Relaxed structures from a DFT study of these cases:
- an O vacancy with added F near the interface of amorphous Al2O3 on SnO(001)
- an O vacancy near the interface of amorphous Al2O3 on SnO(001)

They can include metastable forms and reference structures, such as a clean host or a free molecule. Learned potentials proposed many of the starting structures, and made any amorphous part.

A periodic cell (Al50O122Sn48, charge -2), relaxed in r2SCAN+rVV10:
220
Lattice="10.7281 0 0 0 10.7281 0 0 0 28.4067" pbc="T T T"
Sn 6.997 2.07 1.749
Sn 9.836 4.827 1.732
Sn 7.065 7.457 1.731
Sn 9.617 10.217 1.738
Sn 1.656 2.142 1.783
Sn 4.43 4.724 1.753
Sn 1.733 7.547 1.908
Sn 4.221 10.1 1.931
O 8.44 3.457 2.779
O 5.577 0.687 2.899
O 0.218 0.846 2.886
O 5.815 6.046 2.883
O 3.126 6.138 2.857
O 8.498 6.145 2.873
O 0.463 6.217 2.941
O 5.628 8.726 2.879
O 8.322 8.831 2.925
O 0.273 8.899 2.862
O 2.886 0.76 2.99
O 8.251 0.788 2.981
O 3.078 3.44 2.955
O 5.756 3.365 2.98
O 0.389 3.526 2.982
O 2.954 8.8 3.166
Sn 7.138 4.756 4.049
Sn 4.341 2.089 4.136
Sn 9.676 2.163 4.078
Sn 1.753 4.804 4.114
Sn 4.422 7.383 4.13
Sn 9.717 7.515 4.073
Sn 6.972 10.129 4.101
Sn 1.524 10.219 4.155
Sn 7.13 1.941 6.517
Sn 1.76 1.981 6.53
Sn 4.554 4.598 6.527
Sn 9.922 4.667 6.516
Sn 1.79 7.335 6.521
Sn 7.15 7.316 6.531
Sn 4.362 9.959 6.524
Sn 9.712 10.036 6.532
O 5.705 0.564 7.612
O 0.331 0.661 7.645
O 8.562 3.304 7.6
O 3.205 5.961 7.608
O 8.573 5.996 7.648
O 5.714 8.611 7.642
O 0.348 8.701 7.613
O 3.014 0.591 7.688
O 8.378 0.631 7.749
O 5.88 3.248 7.736
O 0.51 3.342 7.721
O 3.194 3.275 7.658
O 5.894 5.931 7.697
O 0.532 6.02 7.718
O 8.398 8.68 7.734
O 3.042 8.636 7.766
Sn 4.448 1.901 8.832
Sn 9.79 1.978 8.845
Sn 1.87 4.65 8.835
Sn 7.249 4.615 8.824
Sn 4.466 7.275 8.83
Sn 9.83 7.347 8.831
Sn 1.669 10.009 8.827
Sn 7.029 10.008 8.858
Sn 4.645 4.494 11.066
Sn 1.97 1.752 11.193
Sn 10.085 4.439 11.185
Sn 7.197 7.07 11.215
Sn 1.908 7.196 11.202
Sn 9.796 9.925 11.216
Sn 7.215 1.833 11.348
Sn 4.465 9.768 11.284
O 3.3 5.809 12.23
O 0.462 0.493 12.279
O 3.547 3.138 12.346
O 8.675 5.799 12.302
O 0.395 8.531 12.338
O 5.821 0.3 12.413
O 0.799 3.148 12.391
O 8.847 3.127 12.365
O 5.971 5.618 12.401
O 0.649 5.847 12.432
O 5.804 8.359 12.409
O 3.152 0.463 12.504
O 8.477 8.458 12.469
O 8.501 0.432 12.574
O 3.103 8.476 12.552
Sn 9.904 7.133 13.295
Sn 7.279 4.264 13.534
Sn 2.115 4.429 13.455
Sn 4.686 1.773 13.596
Sn 10.021 1.791 13.578
Sn 4.547 7.046 13.583
Sn 7.153 9.772 13.602
Sn 1.767 9.884 13.581
O 10.515 4.545 15.587
Al 10.417 6.515 15.812
O 1.525 6.253 16.035
O 3.114 8.784 16.427
Al 1.407 4.52 16.463
O 0.12 8.19 16.648
O 8.971 6.048 16.891
Al 1.891 7.709 16.918
O 2.612 3.484 17.041
Al 9.562 4.374 17.055
O 8.903 0.047 17.307
O 0.588 1.586 17.329
O 8.658 2.969 17.571
Al 9.891 9.29 17.611
Al 3.889 9.782 17.573
O 5.82 4.032 17.67
Al 2.209 2 17.805
O 3.414 0.699 17.901
Al 9.715 1.52 17.875
O 0.308 4.688 18.026
O 8.332 8.535 17.956
O 5.673 9.403 17.976
Al 7.353 10.208 18.165
Al 8.384 6.836 18.349
Al 6.985 2.976 18.361
O 4.397 6.674 18.488
O 1.749 7.098 18.634
O 6.724 1.233 18.692
O 6.786 6.631 18.91
Al 5.753 5.142 19.011
Al 5.558 7.898 18.964
O 3.084 9.308 19.105
O 10.723 9.428 19.194
Al 0.513 5.897 19.328
O 9.595 1.237 19.601
O 9.475 6.182 19.571
O 2.218 1.937 19.677
Al 3.245 6.155 19.678
Al 3.031 0.271 19.808
O 7.103 4.075 19.797
Al 1.592 8.571 19.911
O 7.691 10.11 19.957
O 1.903 5.007 20.178
O 4.58 5.139 20.428
Al 9.551 10.082 20.436
Al 6.44 0.778 20.456
O 4.576 0.577 20.65
O 5.692 8.391 20.697
Al 2.106 3.304 20.797
O 0.555 7.274 20.765
O 3.004 7.347 21.027
Al 9.994 2.022 21.076
O 1.894 9.991 21.077
Al 9.428 6.681 21.343
O 8.952 8.468 21.299
O 6.249 2.294 21.417
Al 7.238 9.002 21.524
O 0.583 3.057 21.591
Al 7.254 3.882 21.565
O 10.069 0.397 21.832
O 8.856 3.147 21.824
O 3.568 3.163 21.798
O 7.872 5.804 21.885
Al 4.463 7.921 21.904
Al 4.628 1.787 21.965
Al 1.489 6.429 22.07
O 6.869 10.678 22.094
Al 4.345 4.839 22.218
O 10.584 5.585 22.343
O 4.991 6.489 22.724
Al 2.095 9.478 22.738
Al 10.114 3.904 22.926
O 2.632 5.284 22.893
O 6.019 4.319 23.003
O 3.858 9.213 22.959
Al 6.734 6.338 23.136
O 6.912 8.232 23.087
O 1.491 7.844 23.228
Al 7.383 0.595 23.616
Al 10.505 0.565 23.555
O 4.385 1.072 23.554
O 1.371 10.61 23.839
O 10.496 2.291 23.918
O 7.288 2.258 24.112
O 8.946 10.665 24.121
O 9.109 4.392 24.333
Al 4.655 9.962 24.374
O 3.996 3.664 24.643
Al 2.655 4.82 24.628
Al 5.86 3.341 24.671
O 7.143 6.613 24.84
O 6.407 10.384 24.815
Al 1.44 7.444 24.944
Al 6.922 8.425 24.896
Al 3.733 1.811 25.102
O 1.065 4.293 25.181
O 5.125 8.384 25.24
Al 8.383 2.967 25.423
O 2.88 6.43 25.409
O 10.657 6.715 25.447
Al 0.486 2.535 25.569
O 2.091 1.831 25.697
Al 10.074 5.021 25.697
O 3.604 10.613 25.651
O 1.438 8.902 25.824
Al 1.69 10.715 25.835
O 10.688 0.576 25.945
O 5.298 2.024 25.883
O 6.98 4.01 25.891
Al 9.092 10.578 25.916
O 8.451 8.845 26.009
Al 7.053 5.693 26.347
Al 4.304 7.208 26.31
Al 6.318 0.728 26.433
O 8.022 1.176 26.402
O 9.849 3.31 26.439
Al 9.572 7.539 26.665
O 8.762 5.956 26.84
O 5.527 6.199 26.966
O 3.42 8.24 27.448
Al 3.877 9.998 27.47
Al 1.583 8.681 27.645
O 5.543 10.462 27.57
O 2.11 10.41 27.687
O 10.643 8.17 27.856

A periodic cell (Al50O122Sn48, charge +2), relaxed in r2SCAN+rVV10:
220
Lattice="10.7281 0 0 0 10.7281 0 0 0 28.4067" pbc="T T T"
Sn 7.125 2.049 1.645
Sn 9.988 4.767 1.617
Sn 7.137 7.461 1.622
Sn 9.713 10.15 1.64
Sn 1.798 2.061 1.697
Sn 4.554 4.701 1.651
Sn 1.816 7.474 1.853
Sn 4.296 10.072 1.877
O 8.599 3.427 2.702
O 8.601 6.115 2.7
O 5.683 0.686 2.805
O 0.338 0.755 2.794
O 3.229 6.082 2.8
O 5.915 6.055 2.811
O 5.701 8.73 2.848
O 0.331 8.815 2.82
O 8.36 0.765 2.899
O 0.543 3.435 2.91
O 3.233 3.393 2.87
O 5.915 3.366 2.902
O 0.564 6.129 2.907
O 8.388 8.797 2.863
O 2.998 0.721 2.999
O 3.015 8.74 3.128
Sn 7.285 4.749 3.907
Sn 4.489 2.071 4.03
Sn 9.811 2.099 3.955
Sn 1.89 4.727 4.01
Sn 4.521 7.343 4.038
Sn 9.786 7.44 3.954
Sn 7.07 10.118 3.992
Sn 1.606 10.15 4.071
Sn 1.837 1.973 6.484
Sn 7.192 2.039 6.469
Sn 4.594 4.691 6.477
Sn 9.957 4.65 6.463
Sn 1.789 7.323 6.47
Sn 7.153 7.41 6.476
Sn 9.754 10.015 6.473
Sn 4.41 10.066 6.483
O 8.576 6.029 7.506
O 0.406 0.598 7.589
O 5.776 0.702 7.565
O 3.259 3.325 7.589
O 8.636 3.343 7.644
O 3.219 6.006 7.597
O 0.367 8.649 7.615
O 3.086 0.636 7.71
O 8.453 0.676 7.652
O 0.575 3.269 7.713
O 5.95 3.392 7.709
O 0.549 5.954 7.687
O 5.893 6.082 7.693
O 3.054 8.674 7.664
O 8.408 8.717 7.72
O 5.725 8.761 7.667
Sn 1.717 9.995 8.748
Sn 4.527 2.011 8.784
Sn 9.88 1.95 8.756
Sn 1.918 4.638 8.766
Sn 7.292 4.728 8.756
Sn 9.831 7.313 8.759
Sn 4.462 7.372 8.758
Sn 7.087 10.096 8.779
Sn 1.843 1.712 11.242
Sn 4.598 4.852 11.236
Sn 1.719 7.187 11.25
Sn 9.892 4.501 11.257
Sn 7.19 7.259 11.278
Sn 9.728 9.829 11.269
Sn 7.388 1.94 11.413
Sn 4.341 9.958 11.367
O 8.65 5.982 12.103
O 0.468 0.388 12.273
O 3.108 5.925 12.332
O 8.482 0.417 12.424
O 8.848 3.084 12.443
O 5.748 6.219 12.393
O 2.979 8.615 12.401
O 3.748 3.376 12.534
O 0.519 5.728 12.534
O 0.29 8.435 12.459
O 0.873 3.026 12.552
O 3.158 0.59 12.699
O 8.339 8.515 12.686
O 5.629 9.034 12.707
O 6.004 1.152 12.833
Sn 9.74 7.088 13.388
Sn 2.042 4.484 13.512
Sn 10.035 1.844 13.632
Sn 4.478 7.363 13.641
Sn 1.646 9.839 13.641
Sn 4.387 1.884 13.811
Sn 7.152 10.075 13.769
O 10.448 4.495 15.622
Al 10.373 6.493 15.86
Sn 4.52 4.16 16.039
O 1.482 6.197 16.074
Al 1.303 4.464 16.507
O 3.136 8.702 16.457
O 0.101 8.159 16.663
O 8.925 6.016 16.922
Al 1.875 7.678 16.935
O 2.74 3.589 17.067
Al 9.533 4.359 17.123
O 8.953 0.051 17.316
O 3.502 0.82 17.27
O 0.595 1.913 17.269
Al 3.852 9.877 17.493
O 8.591 2.962 17.58
Al 9.884 9.268 17.636
Al 2.283 1.942 17.739
O 5.682 3.928 17.771
Al 9.747 1.545 17.861
O 8.312 8.53 17.944
O 5.639 9.408 17.977
O 0.304 4.673 18.052
Al 7.351 10.194 18.166
Al 8.388 6.843 18.38
Al 6.997 2.905 18.458
O 4.408 6.588 18.485
O 6.688 1.195 18.706
O 1.76 7.105 18.652
O 6.776 6.61 18.88
Al 5.545 7.892 18.936
O 2.935 9.546 19.014
Al 5.751 5.165 19.144
O 10.709 9.396 19.219
Al 0.524 5.887 19.37
O 9.635 1.25 19.57
O 2.331 1.849 19.588
O 9.472 6.155 19.579
Al 3.243 6.148 19.717
O 7.073 4.073 19.792
Al 1.585 8.553 19.923
O 7.7 10.095 19.958
Al 2.952 0.206 20.108
O 1.935 4.954 20.124
Al 6.437 0.717 20.492
O 4.573 5.137 20.484
Al 9.535 10.027 20.465
O 4.568 0.537 20.71
O 5.686 8.358 20.679
Al 2.132 3.254 20.75
O 0.569 7.225 20.781
O 3.026 7.406 20.979
Al 9.993 1.993 21.074
O 1.866 9.927 21.167
O 8.931 8.414 21.298
O 6.27 2.268 21.388
Al 9.391 6.625 21.364
O 0.616 2.994 21.53
Al 7.224 8.957 21.546
Al 7.256 3.86 21.607
O 10.053 0.365 21.824
O 3.575 3.124 21.768
O 8.866 3.135 21.806
O 7.83 5.763 21.881
Al 4.479 7.898 21.93
Al 4.666 1.783 22.006
Al 1.434 6.39 22.132
O 6.865 10.638 22.108
Al 4.32 4.799 22.278
O 10.554 5.532 22.338
O 4.963 6.453 22.752
Al 2.087 9.409 22.832
O 2.604 5.25 22.889
Al 10.105 3.859 22.956
O 6.007 4.276 23.007
O 3.854 9.182 22.981
O 6.875 8.19 23.094
Al 6.709 6.298 23.164
O 1.473 7.786 23.27
Al 10.493 0.533 23.559
Al 7.376 0.561 23.639
O 4.394 1.049 23.569
O 10.508 2.263 23.893
O 1.357 10.583 23.862
O 7.272 2.23 24.112
O 8.94 10.629 24.124
O 9.086 4.354 24.343
Al 4.657 9.926 24.397
O 3.986 3.641 24.612
Al 2.634 4.785 24.642
Al 5.848 3.308 24.695
O 6.402 10.351 24.833
O 7.136 6.579 24.857
Al 6.916 8.391 24.922
Al 1.424 7.395 24.995
Al 3.719 1.782 25.111
O 1.038 4.264 25.164
O 5.119 8.351 25.26
Al 8.36 2.929 25.45
O 2.871 6.387 25.429
O 10.636 6.678 25.475
Al 0.472 2.505 25.568
O 2.081 1.81 25.707
Al 10.049 4.986 25.714
O 3.589 10.585 25.652
O 1.417 8.877 25.833
Al 1.671 10.698 25.849
O 10.672 0.562 25.948
O 5.278 2.002 25.899
O 6.964 3.979 25.91
Al 9.082 10.549 25.923
O 8.446 8.816 26.029
Al 4.3 7.171 26.326
Al 6.305 0.708 26.445
O 8.01 1.153 26.403
O 9.837 3.275 26.445
Al 7.042 5.662 26.369
Al 9.559 7.507 26.695
O 8.746 5.922 26.874
O 5.523 6.174 27
O 3.409 8.214 27.449
Al 3.867 9.97 27.445
Al 1.578 8.654 27.643
O 5.528 10.447 27.587
O 2.102 10.382 27.701
O 10.644 8.127 27.89

A periodic cell (Al50O122Sn48, charge +2), relaxed in r2SCAN+rVV10:
220
Lattice="10.7281 0 0 0 10.7281 0 0 0 28.4067" pbc="T T T"
Sn 1.731 2.047 1.741
Sn 7.063 2.011 1.695
Sn 4.516 4.669 1.7
Sn 9.937 4.753 1.669
Sn 7.146 7.421 1.673
Sn 9.703 10.129 1.687
Sn 1.827 7.465 1.873
Sn 4.29 10.029 1.886
O 8.523 3.403 2.749
O 5.908 6.008 2.847
O 8.592 6.086 2.812
O 5.641 0.642 2.885
O 8.316 0.737 2.949
O 0.289 0.753 2.876
O 3.158 3.368 2.924
O 0.557 6.129 2.938
O 3.226 6.054 2.87
O 5.719 8.684 2.891
O 0.352 8.813 2.862
O 8.407 8.771 2.928
O 2.953 0.694 3.009
O 5.839 3.322 2.972
O 0.467 3.436 2.978
O 3.029 8.713 3.197
Sn 9.746 2.086 4.006
Sn 7.238 4.709 3.962
Sn 9.806 7.429 4.007
Sn 7.05 10.078 4.039
Sn 4.418 2.027 4.071
Sn 1.847 4.723 4.055
Sn 4.521 7.315 4.081
Sn 1.601 10.133 4.111
Sn 7.096 1.982 6.52
Sn 4.53 4.648 6.549
Sn 9.913 4.666 6.538
Sn 1.735 1.989 6.57
Sn 1.809 7.358 6.585
Sn 7.175 7.362 6.558
Sn 4.366 10.002 6.569
Sn 9.741 10.014 6.577
O 0.319 0.649 7.723
O 3.007 0.629 7.742
O 5.702 0.616 7.676
O 8.365 0.647 7.744
O 3.15 3.319 7.709
O 8.533 3.319 7.651
O 3.217 5.994 7.715
O 5.9 6.001 7.728
O 8.587 6.013 7.675
O 0.383 8.683 7.733
O 5.76 8.686 7.736
O 0.467 3.32 7.831
O 5.845 3.306 7.782
O 0.545 6.003 7.765
O 8.428 8.693 7.848
O 3.084 8.669 7.854
Sn 9.76 1.977 8.831
Sn 7.231 4.656 8.822
Sn 7.05 10.049 8.848
Sn 4.433 1.959 8.852
Sn 1.862 4.661 8.855
Sn 4.503 7.314 8.862
Sn 9.845 7.318 8.869
Sn 1.696 10.034 8.879
Sn 9.98 4.52 11.295
Sn 4.51 4.715 11.256
Sn 9.807 9.949 11.323
Sn 7.17 1.726 11.373
Sn 1.833 1.819 11.447
Sn 7.105 7.222 11.419
Sn 1.915 7.397 11.382
Sn 4.365 9.979 11.659
O 0.335 0.572 12.443
O 0.624 5.95 12.41
O 3.308 6.039 12.425
O 8.386 0.436 12.508
O 8.441 3.172 12.502
O 3.499 3.271 12.505
O 6.045 5.569 12.494
O 8.682 5.862 12.504
O 0.4 8.623 12.482
O 0.56 3.232 12.552
O 8.462 8.502 12.647
O 5.711 0.658 12.722
O 5.755 8.567 12.659
O 3.042 8.67 12.929
O 2.974 0.65 12.968
Sn 9.936 7.233 13.444
Sn 1.991 4.584 13.576
Sn 9.856 1.893 13.712
Sn 7.447 4.636 13.762
Sn 7.158 9.894 13.79
Sn 4.394 7.301 13.944
Sn 4.361 1.904 14.007
Sn 1.594 9.988 13.961
O 10.477 4.541 15.586
Al 10.423 6.512 15.923
O 1.522 6.219 16.059
O 3.148 8.683 16.26
Al 1.352 4.497 16.539
O 0.137 8.182 16.643
O 2.606 3.434 16.854
O 8.936 6.027 16.889
Al 1.934 7.682 16.94
O 3.491 0.727 17.001
Al 9.52 4.35 17.077
O 8.892 0.009 17.241
O 0.581 1.575 17.196
Al 3.863 9.831 17.378
Al 2.285 1.869 17.534
O 8.645 2.914 17.504
O 5.844 3.991 17.635
Al 9.868 9.26 17.608
Al 9.729 1.474 17.812
O 8.302 8.502 17.908
O 5.635 9.405 17.896
O 0.276 4.675 18.023
Al 7.325 10.19 18.122
Al 6.991 2.908 18.329
O 4.26 6.835 18.383
Al 8.345 6.819 18.358
O 1.688 7.124 18.623
O 6.698 1.185 18.653
O 6.721 6.595 18.832
Al 5.529 7.9 18.891
O 2.879 9.551 18.877
Al 5.824 5.053 19.013
O 10.679 9.391 19.19
Al 0.502 5.883 19.35
O 2.372 1.82 19.438
O 9.582 1.198 19.528
Al 3.258 6.172 19.622
O 9.453 6.157 19.55
O 7.146 4.019 19.763
Al 1.537 8.561 19.864
O 7.674 10.07 19.912
Al 2.952 0.198 20
O 1.95 4.969 20.052
O 4.604 5.167 20.337
Al 6.439 0.725 20.429
Al 9.506 10.037 20.419
O 4.563 0.521 20.641
Al 2.154 3.231 20.588
O 5.676 8.377 20.634
O 0.545 7.232 20.756
Al 10.001 1.984 20.997
O 2.999 7.377 20.951
O 1.893 9.919 21.093
Al 9.41 6.638 21.335
O 8.925 8.423 21.271
O 6.269 2.251 21.364
O 0.642 2.972 21.392
Al 7.279 3.835 21.55
Al 7.214 8.958 21.496
O 3.586 3.134 21.65
O 10.071 0.363 21.771
O 8.887 3.105 21.785
Al 4.651 1.777 21.931
O 7.865 5.757 21.86
Al 4.468 7.891 21.86
Al 4.341 4.807 22.142
Al 1.478 6.39 22.06
O 6.87 10.638 22.062
O 10.592 5.517 22.292
O 4.984 6.448 22.662
O 2.643 5.249 22.831
Al 2.096 9.406 22.763
Al 10.122 3.857 22.898
O 6.007 4.272 22.945
O 3.861 9.17 22.931
Al 6.719 6.297 23.106
O 6.879 8.193 23.055
O 1.487 7.785 23.22
Al 10.512 0.547 23.487
O 4.39 1.05 23.508
Al 7.385 0.575 23.578
O 10.577 2.275 23.828
O 1.364 10.572 23.81
O 7.29 2.236 24.081
O 8.956 10.664 24.077
O 9.112 4.348 24.301
Al 4.673 9.932 24.325
Al 5.857 3.313 24.632
O 3.996 3.628 24.581
Al 2.662 4.789 24.574
O 7.134 6.578 24.811
O 6.416 10.357 24.786
Al 1.446 7.396 24.937
Al 6.929 8.392 24.869
Al 3.732 1.793 25.051
O 1.071 4.274 25.138
O 5.133 8.365 25.234
Al 8.368 2.943 25.412
O 2.896 6.392 25.378
O 10.662 6.682 25.443
Al 0.498 2.515 25.515
O 3.597 10.572 25.588
O 2.099 1.802 25.665
Al 10.079 4.987 25.661
O 5.291 1.995 25.845
O 1.422 8.878 25.789
Al 1.677 10.701 25.779
O 10.687 0.567 25.918
O 6.966 3.987 25.866
Al 9.093 10.565 25.866
O 8.472 8.823 25.986
Al 7.056 5.669 26.324
Al 4.317 7.167 26.284
Al 6.311 0.7 26.395
O 8.015 1.149 26.385
O 9.857 3.276 26.4
Al 9.587 7.512 26.654
O 8.761 5.933 26.835
O 5.548 6.192 26.986
Al 3.877 9.96 27.344
O 3.414 8.206 27.417
Al 1.591 8.665 27.582
O 5.514 10.472 27.567
O 2.13 10.383 27.66
O 10.675 8.112 27.875

A periodic cell (Al50O122Sn48, charge +2), relaxed in r2SCAN+rVV10:
220
Lattice="10.7281 0 0 0 10.7281 0 0 0 28.4067" pbc="T T T"
Sn 6.92 1.949 1.619
Sn 1.589 2.009 1.645
Sn 4.371 4.599 1.604
Sn 9.799 4.713 1.586
Sn 7.079 7.369 1.59
Sn 9.63 10.102 1.599
Sn 1.771 7.422 1.819
Sn 4.234 9.963 1.865
O 8.351 3.356 2.636
O 5.801 5.933 2.7
O 0.181 0.727 2.818
O 8.21 0.69 2.837
O 2.984 3.31 2.833
O 3.124 5.992 2.801
O 8.486 6.042 2.764
O 0.459 6.103 2.817
O 5.685 8.607 2.824
O 8.374 8.734 2.817
O 0.316 8.792 2.764
O 2.847 0.635 2.866
O 5.547 0.57 2.862
O 5.662 3.253 2.873
O 0.295 3.412 2.886
O 2.999 8.659 3.129
Sn 9.602 2.054 3.918
Sn 7.094 4.649 3.867
Sn 9.735 7.397 3.919
Sn 4.269 1.974 3.992
Sn 1.703 4.672 3.969
Sn 4.461 7.229 4
Sn 7 10.015 3.97
Sn 1.518 10.103 4.025
Sn 1.557 1.944 6.402
Sn 6.933 1.885 6.383
Sn 4.378 4.539 6.391
Sn 9.734 4.624 6.39
Sn 1.723 7.31 6.401
Sn 7.093 7.255 6.421
Sn 4.298 9.89 6.411
Sn 9.654 9.98 6.415
O 2.885 0.544 7.47
O 2.948 3.236 7.55
O 8.327 3.251 7.458
O 3.09 5.911 7.519
O 5.778 5.861 7.531
O 0.333 8.662 7.543
O 5.576 0.486 7.576
O 0.196 0.632 7.591
O 8.242 0.577 7.559
O 5.633 3.167 7.645
O 8.461 5.94 7.599
O 0.42 5.988 7.552
O 5.717 8.546 7.596
O 8.387 8.63 7.645
O 0.259 3.315 7.658
O 3.038 8.584 7.675
Sn 4.237 1.836 8.67
Sn 9.597 1.937 8.684
Sn 7.061 4.541 8.687
Sn 1.694 4.627 8.671
Sn 4.407 7.196 8.695
Sn 9.775 7.285 8.707
Sn 6.984 9.943 8.699
Sn 1.619 9.977 8.693
Sn 1.676 1.877 11.057
Sn 4.326 4.516 11.057
Sn 1.842 7.275 11.144
Sn 9.664 9.917 11.138
Sn 9.715 4.444 11.222
Sn 4.305 9.883 11.23
Sn 6.923 1.598 11.258
Sn 7.052 7.016 11.274
O 2.797 0.399 12.031
O 2.931 3.279 12.055
O 0.48 5.93 12.245
O 3.198 5.939 12.171
O 8.316 0.414 12.324
O 0.193 0.551 12.329
O 0.399 8.613 12.337
O 5.712 0.228 12.38
O 8.127 3.097 12.427
O 5.832 5.384 12.407
O 8.501 8.452 12.381
O 0.19 3.219 12.469
O 5.803 8.202 12.497
O 8.518 5.797 12.56
O 3.082 8.566 12.586
Sn 9.892 7.201 13.322
Sn 1.599 10.036 13.302
Sn 1.806 4.436 13.367
Sn 7.011 9.743 13.539
Sn 9.628 1.816 13.559
Sn 4.374 7.058 13.598
Sn 7.225 4.526 13.725
Sn 3.73 10.671 15.147
O 10.563 4.597 15.612
Al 10.493 6.553 15.865
O 1.614 6.288 16.072
O 3.2 8.888 16.425
Al 1.461 4.546 16.497
O 0.2 8.249 16.637
O 2.634 3.401 16.891
O 9.042 6.076 16.923
Al 1.965 7.754 16.956
O 3.579 0.649 17.141
Al 9.633 4.397 17.104
O 8.966 0.038 17.344
O 0.703 1.423 17.298
O 8.784 2.948 17.585
Al 2.337 1.89 17.665
Al 9.947 9.288 17.668
O 5.948 3.959 17.771
Al 3.999 9.729 17.769
Al 9.841 1.487 17.893
O 0.399 4.707 18.041
O 8.381 8.528 18.023
O 5.765 9.458 18.087
Al 7.448 10.237 18.248
Al 7.145 2.906 18.424
Al 8.441 6.829 18.398
O 4.261 7.199 18.472
O 1.738 7.209 18.659
O 6.794 1.206 18.766
O 6.803 6.563 18.862
Al 5.712 7.919 19.036
O 2.893 9.646 19.094
Al 5.994 4.997 19.15
O 0.02 9.417 19.264
Al 0.592 5.915 19.368
O 2.465 1.871 19.529
O 9.693 1.246 19.615
O 9.538 6.17 19.604
Al 3.345 6.304 19.652
O 7.297 4.007 19.88
Al 1.575 8.604 19.976
O 7.783 10.115 20.033
O 2.066 5.042 20.076
Al 2.964 0.271 20.222
O 4.702 5.289 20.347
Al 6.52 0.751 20.545
Al 9.605 10.074 20.513
Al 2.254 3.32 20.649
O 4.619 0.571 20.756
O 0.62 7.243 20.818
O 5.806 8.4 20.754
O 3.067 7.445 21.033
Al 10.108 2.023 21.092
O 1.888 9.966 21.245
Al 9.501 6.653 21.399
O 9.031 8.446 21.362
O 6.363 2.281 21.465
O 0.76 3.01 21.459
Al 7.333 8.994 21.619
O 3.711 3.214 21.673
Al 7.389 3.851 21.678
O 10.141 0.403 21.868
O 8.997 3.135 21.887
O 7.949 5.785 21.937
Al 4.543 7.948 21.944
Al 4.739 1.843 22.035
Al 1.554 6.422 22.132
Al 4.432 4.878 22.187
O 6.927 10.663 22.167
O 10.676 5.543 22.374
O 5.072 6.5 22.721
O 2.732 5.282 22.879
Al 2.151 9.428 22.894
Al 10.212 3.895 23.011
O 6.077 4.317 23.016
O 3.924 9.218 23.014
Al 6.805 6.332 23.189
O 6.991 8.219 23.157
O 1.546 7.802 23.302
Al 10.573 0.576 23.593
O 4.442 1.104 23.593
Al 7.443 0.606 23.681
O 10.655 2.306 23.906
O 1.428 10.611 23.918
O 7.343 2.276 24.153
O 9.013 10.693 24.166
O 9.159 4.376 24.38
Al 4.732 9.961 24.427
Al 2.725 4.811 24.628
Al 5.909 3.342 24.726
O 4.056 3.653 24.658
O 7.186 6.598 24.899
O 6.469 10.391 24.873
Al 1.494 7.41 25.021
Al 6.988 8.417 24.964
Al 3.789 1.817 25.152
O 1.119 4.306 25.167
O 5.189 8.381 25.292
O 2.949 6.409 25.434
Al 8.422 2.965 25.5
O 10.705 6.706 25.515
Al 0.562 2.546 25.598
Al 10.122 5.018 25.741
O 3.655 10.608 25.678
O 2.159 1.84 25.768
O 5.35 2.026 25.937
O 1.473 8.899 25.854
Al 1.735 10.727 25.879
O 0.014 0.603 25.989
O 7.025 4.009 25.953
Al 9.152 10.591 25.961
O 8.513 8.853 26.059
Al 4.366 7.186 26.343
Al 7.101 5.69 26.41
Al 6.371 0.733 26.491
O 8.075 1.19 26.451
O 9.921 3.309 26.474
Al 9.621 7.54 26.718
O 8.81 5.956 26.902
O 5.582 6.197 27.047
O 3.461 8.222 27.458
Al 3.932 9.974 27.455
O 5.589 10.455 27.619
Al 1.637 8.673 27.655
O 2.167 10.397 27.726
O 10.696 8.168 27.919
